DFT results

| Formula | System | Method | Remark | E_B(Pd 3d5/2) (E_F = 0, calibrated to one experimental line) [eV] | ΔBE(Pd 3d5/2) vs. the substrate peak [eV] |
|---|---|---|---|---|---|
| clean Pd(111) | surface Pd atom (bonded to 9 Pd, and to N of the adsorbate; 0.1 Å above the adsorbate-free surface's top heavy atom) beside reacted SiH(NMe2)3 (split into C6H18N3Si (on Pd) and H (on Pd)), adsorbed at an areal density of 0.95/nm² | RPBE ΔSCF on r²SCAN+rVV10 geometries | its lab check passed, but had no case like this; other products may be lower | 335.37 | 0.28 |